First-principles data

PBEsol run on BeAg₂GeSe₄ (space group I4̄2m) finished: second-order elastic constant C44 = 26.77 GPa, largest normal-mode wavenumber at the simulation cell's Brillouin-zone center = 494.0 1/cm, VRH Poisson's ratio = 0.353, polycrystalline longitudinal elastic wave velocity v_l = 3.954 km/s, transverse elastic wave velocity in the polycrystal = 1.883 km/s, Debye temperature Θ_D from the average sound velocity = 223.5 K
MACE-MPA-0 (machine-learned potential) run on MgHgZn3Te5 (space group R3m) finished: second-order elastic constant C44 = 14.62 GPa, VRH Poisson's ratio = 0.316, polycrystalline longitudinal elastic wave velocity v_l = 3.404 km/s, transverse elastic wave velocity in the polycrystal = 1.767 km/s, Debye temperature Θ_D from the average sound velocity = 185.1 K
MACE-MPA-0 (machine-learned potential) run on Ti₂MoVN₄ (space group P3m1) finished: second-order elastic constant C44 = 131.0 GPa, VRH Poisson's ratio = 0.296, polycrystalline longitudinal elastic wave velocity v_l = 9.458 km/s, transverse elastic wave velocity in the polycrystal = 5.094 km/s, Debye temperature Θ_D from the average sound velocity = 795.5 K
PET-MAD-S 1.6 (machine-learned potential) run on Nb₂Ru (space group I4/mmm) finished: second-order elastic constant C44 = 80.57 GPa, VRH Poisson's ratio = 0.321, polycrystalline longitudinal elastic wave velocity v_l = 5.363 km/s, transverse elastic wave velocity in the polycrystal = 2.753 km/s, Debye temperature Θ_D from the average sound velocity = 359.6 K
EAM (force field) run on NiPt₃Cu₈ (space group P3̄m1) finished: second-order elastic constant C44 = 42.69 GPa, VRH Poisson's ratio = 0.352, polycrystalline longitudinal elastic wave velocity v_l = 4.005 km/s, transverse elastic wave velocity in the polycrystal = 1.915 km/s, Debye temperature Θ_D from the average sound velocity = 280.0 K
SevenNet-0 (machine-learned potential) run on LaTlO₃ (space group P6₃/mmc) finished: second-order elastic constant C44 = 42.09 GPa, VRH Poisson's ratio = 0.343, polycrystalline longitudinal elastic wave velocity v_l = 4.441 km/s, transverse elastic wave velocity in the polycrystal = 2.172 km/s, Debye temperature Θ_D from the average sound velocity = 282.8 K
PET-OMat-S+D3(BJ) (machine-learned potential) run on AgCd₂AlS₄ (space group I4̄2m) finished: second-order elastic constant C44 = 23.43 GPa, VRH Poisson's ratio = 0.378, polycrystalline longitudinal elastic wave velocity v_l = 4.431 km/s, transverse elastic wave velocity in the polycrystal = 1.965 km/s, Debye temperature Θ_D from the average sound velocity = 232.4 K
PET-OMAD-S (machine-learned potential) run on Cs₂GaCl₅ (space group I4mm) finished: second-order elastic constant C44 = 7.33 GPa, VRH Poisson's ratio = 0.301, polycrystalline longitudinal elastic wave velocity v_l = 2.337 km/s, transverse elastic wave velocity in the polycrystal = 1.247 km/s, Debye temperature Θ_D from the average sound velocity = 128.9 K
Stillinger-Weber (force field) run on Hg6S5Se (space group P3m1) finished: second-order elastic constant C44 = 20.89 GPa, VRH Poisson's ratio = 0.342, polycrystalline longitudinal elastic wave velocity v_l = 3.513 km/s, transverse elastic wave velocity in the polycrystal = 1.724 km/s, Debye temperature Θ_D from the average sound velocity = 195.6 K
MACE-MPA-0 (machine-learned potential) run on HfPdZn₄ (space group P6/mmm) finished: second-order elastic constant C44 = 32.98 GPa, VRH Poisson's ratio = 0.317, polycrystalline longitudinal elastic wave velocity v_l = 4.224 km/s, transverse elastic wave velocity in the polycrystal = 2.185 km/s, Debye temperature Θ_D from the average sound velocity = 291.2 K
HSE12 run on MgPtSn (space group F4̄3m) finished: second-order elastic constant C44 = 35.48 GPa, VRH Poisson's ratio = 0.348, polycrystalline longitudinal elastic wave velocity v_l = 4.053 km/s, transverse elastic wave velocity in the polycrystal = 1.954 km/s, Debye temperature Θ_D from the average sound velocity = 238.1 K
PET-OMat-S+D3(BJ) (machine-learned potential) run on AuGaTe₂ (space group I4̄2d) finished: second-order elastic constant C44 = 26.02 GPa, VRH Poisson's ratio = 0.337, polycrystalline longitudinal elastic wave velocity v_l = 3.286 km/s, transverse elastic wave velocity in the polycrystal = 1.630 km/s, Debye temperature Θ_D from the average sound velocity = 175.5 K